r2SCAN meta-GGA gives Na2BeGeO4 [P21/c, #14] a strongest infrared line of 765 cm-1, a strongest infrared line's intensity of 564 km/mol, a total infrared intensity of 4221 km/mol and a highest polar longitudinal frequency of 988 cm-1. r2SCAN meta-GGA predicts that Sr3BiRhO6 [R-3c] has a strongest infrared line of 451 cm-1, a strongest infrared line's intensity of 1632 km/mol, a total infrared intensity of 7361 km/mol and a highest polar longitudinal frequency of 560 cm-1. r2SCAN+U gives AgCoPdO4 [Imma] a strongest infrared line of 534 cm-1, a strongest infrared line's intensity of 834 km/mol, a total infrared intensity of 3612 km/mol and a highest polar longitudinal frequency of 649 cm-1. r2SCAN and PBEsol+U gives Ba3NiON2 [P4/mmm, #123] a strongest infrared line of 745 cm-1, a strongest infrared line's intensity of 1181 km/mol, a total infrared intensity of 5120 km/mol and a highest polar longitudinal frequency of 787 cm-1. r2SCAN+rVV10 and r2SCAN gives InTe [R-3m] a strongest infrared line of 143 cm-1, a strongest infrared line's intensity of 180 km/mol, a total infrared intensity of 197 km/mol and a highest polar longitudinal frequency of 167 cm-1. r2SCAN meta-GGA gives La2CuAlS5 [Cmc21, #36] a strongest infrared line of 273 cm-1, a strongest infrared line's intensity of 545 km/mol, a total infrared intensity of 4570 km/mol and a highest polar longitudinal frequency of 443 cm-1. r2SCAN meta-GGA gives Sr2IrTaO6 [C2/m] a strongest infrared line of 602 cm-1, a strongest infrared line's intensity of 2508 km/mol, a total infrared intensity of 11501 km/mol and a highest polar longitudinal frequency of 766 cm-1. r2SCAN+rVV10 and r2SCAN gives Pb3SnTe4 [Pmn21, #31] a strongest infrared line of 54 cm-1, a strongest infrared line's intensity of 529 km/mol, a total infrared intensity of 2138 km/mol and a highest polar longitudinal frequency of 144 cm-1. r2SCAN and HSE06 gives hexagonal perovskite Ba3ZnRu2O9 a strongest infrared line of 631 cm-1, a strongest infrared line's intensity of 3429 km/mol, a total infrared intensity of 12828 km/mol and a highest polar longitudinal frequency of 720 cm-1. PBEsol+U gives triclinic EuBO3 a strongest infrared line of 1322 cm-1, a strongest infrared line's intensity of 1038 km/mol, a total infrared intensity of 4653 km/mol and a highest polar longitudinal frequency of 1441 cm-1. r2SCAN+rVV10 and PBEsol+U gives MnGa2Te3S [P1, #1] a strongest infrared line of 314 cm-1, a strongest infrared line's intensity of 414 km/mol, a total infrared intensity of 1545 km/mol and a highest polar longitudinal frequency of 333 cm-1. r2SCAN meta-GGA predicts that epsilon-VO(PO4) [Cc, #9] has a strongest infrared line of 1003 cm-1, a strongest infrared line's intensity of 2432 km/mol, a total infrared intensity of 10595 km/mol and a highest polar longitudinal frequency of 1202 cm-1. r2SCAN+rVV10 and r2SCAN gives TlI-type TlBr a strongest infrared line of 59 cm-1, a strongest infrared line's intensity of 81.0 km/mol, a total infrared intensity of 212 km/mol and a highest polar longitudinal frequency of 121 cm-1. In the lab, TlBr (Pm-3m) shows a zone-centre LO phonon of 101 cm⁻¹ (infrared reflectivity oscillator fit). r2SCAN and HSE06 predicts that MnPd3O8 [R-3m, #166] has a strongest infrared line of 524 cm-1, a strongest infrared line's intensity of 3438 km/mol, a total infrared intensity of 9844 km/mol and a highest polar longitudinal frequency of 662 cm-1. r2SCAN meta-GGA predicts that GaAl2(PO4)3 [C2] has a strongest infrared line of 1099 cm-1, a strongest infrared line's intensity of 1812 km/mol, a total infrared intensity of 13214 km/mol and a highest polar longitudinal frequency of 1240 cm-1. r2SCAN meta-GGA predicts that InGaSiF6 [P3m1, #156] has a strongest infrared line of 699 cm-1, a strongest infrared line's intensity of 1589 km/mol, a total infrared intensity of 3299 km/mol and a highest polar longitudinal frequency of 775 cm-1.